Simulation summary

Calculations on monoclinic Ag2 Pd1 Pt1 Rh2 (space group C2/m) with BEEF-vdW yield an electronic density of states near the Fermi level (within about 0.4 eV) of 1.357 states/eV per atom and an alloy formation enthalpy from the P2/m parent compounds RhPtAg and PdRhAg of -1.961 meV per atom.
Calculations on TiCoAl (space group P63/mmc) with SG4 yield an electronic density of states near the Fermi level (within about 0.4 eV) of 0.385 states/eV per atom.
Calculations on a neutral Ru-on-Si antisite in NbRu3Si2 (space group P4/mmm) (24-atom cell) with DFT-HSE06 (remark: doubtful) yield an electronic density of states near the Fermi level (within about 0.4 eV) of 0.437 states/eV per atom.
With DFT (LDA), we obtain for monoclinic Si5 Ta4 V2 (space group C2/c) an electronic density of states near the Fermi level (within about 0.4 eV) of 0.551 states/eV per atom.
With r²SCAN+D3(BJ)-ATM, we obtain for a F substitutional on O (4-fold site) in tetragonal O4 Ti3 (space group I4/mmm) (1/20 substitution) an electronic density of states near the Fermi level (within about 0.4 eV) of 0.378 states/eV per atom.
With r²SCAN+D3(BJ)-ATM, we obtain for tetragonal B2 Ga1 Mg2 Rh5 (space group P4/mbm) an electronic density of states near the Fermi level (within about 0.4 eV) of 0.263 states/eV per atom.
With OFR2, we obtain for a Pt substitutional on Rh in orthorhombic La2 Rh1 Zn3 (space group Pmm2) (1/4 substitution) an electronic density of states near the Fermi level (within about 0.4 eV) of 0.758 states/eV per atom.
Calculations on Mg2AuAg (space group Fm-3m) with DFT-HSE06 yield an electronic density of states near the Fermi level (within about 0.4 eV) of 0.238 states/eV per atom.
Calculations on an I substitutional on Se (next to 3 Sn) in monoclinic S4 Se4 Sn3 Ta1 (space group P2/m) (1/8 substitution) with HSE06+D3(BJ) yield an electronic density of states near the Fermi level (within about 0.4 eV) of 0.203 states/eV per atom.
Calculations on purple gold (AuAl₂) with rev-vdW-DF2 yield an electronic density of states near the Fermi level (within about 0.4 eV) of 0.303 states/eV per atom.
Calculations on an Au substitutional on Nb in Nb₂GaC MAX phase (space group P6₃/mmc) (x_Au = 25%) with vdW-DF3-opt1 yield an electronic density of states near the Fermi level (within about 0.4 eV) of 0.457 states/eV per atom.
Calculations on a neutral missing Ni atom in hexagonal B1 Hf3 Ni2 Rh3 (space group P6̄2m) (27 atoms/cell) with SG4 yield an electronic density of states near the Fermi level (within about 0.4 eV) of 0.491 states/eV per atom.
With DFT-HSE06, we obtain for a S substitutional on Se in tetragonal Se1 Si2 Te1 Zr2 (space group P4mm) (x_S = 25%) (remark: doubtful: differences from other cells or methods may come from unequal k-meshes, smearings or other settings) an electronic density of states near the Fermi level (within about 0.4 eV) of 0.126 states/eV per atom.
Calculations on orthorhombic Co8 Nb1 (space group Immm) with DFT-r2SCAN yield an electronic density of states near the Fermi level (within about 0.4 eV) of 0.948 states/eV per atom, a near-EF spin polarization of -55.87 % and a largest atomic spin magnetic moment of 1.673 Bohr magnetons.
Calculations on trigonal Al1 As1 In3 Sb3 (space group P3m1) with DFT-r2SCAN yield an electronic density of states near the Fermi level (within about 0.4 eV) of 0.047 states/eV per atom.
With optB88-vdW, we obtain for Sr substituting for Sc in AlB2-type ScB2 (space group P6/mmm) (25% Sr) an electronic density of states near the Fermi level (within about 0.4 eV) of 0.351 states/eV per atom.
Calculations on a Zr substitutional on Hf (site 2 of 3) in trigonal C6 Hf3 Nb1 Ta2 (space group P3m1) (1/9 substitution) with DFT-r2SCAN yield an electronic density of states near the Fermi level (within about 0.4 eV) of 0.239 states/eV per atom.
With optB88-vdW, we obtain for an Ag substitutional on Mg in orthorhombic Mg1 Rh1 Y1 (space group Pnma) (1/8 substitution) an electronic density of states near the Fermi level (within about 0.4 eV) of 0.500 states/eV per atom.
Calculations on a neutral missing Cu atom (site 1 of 4) in triclinic Cu7 Pt3 (space group P1̄) (30 atoms/cell) with DFT-HSE06 yield an electronic density of states near the Fermi level (within about 0.4 eV) of 0.274 states/eV per atom.
Calculations on Y2Ru3Ni (space group R-3m) with DFT-PBEsol yield an electronic density of states near the Fermi level (within about 0.4 eV) of 0.870 states/eV per atom.
Calculations on Sn substituting for Pd (site 1 of 4) in Pd20Te7 (space group R-3) (1 in 20) with DFT (LDA) yield an electronic density of states near the Fermi level (within about 0.4 eV) of 0.496 states/eV per atom.
With HISS, we obtain for trigonal Co2 Sc3 Zn3 (space group P31m) (remark: doubtful: it relaxed to a cell whose proportions differ from the given one's by over 8%) an electronic density of states near the Fermi level (within about 0.4 eV) of 0.410 states/eV per atom.
With DFT-HSE06, we obtain for a P substitutional on S in rhombohedral In5 S1 Se2 Te2 (space group R3m) (1/4 substitution) an electronic density of states near the Fermi level (within about 0.4 eV) of 0.283 states/eV per atom.
Calculations on triclinic Ag1 Au3 Ta8 (space group P1) with HSE12s yield an electronic density of states near the Fermi level (within about 0.4 eV) of 0.642 states/eV per atom.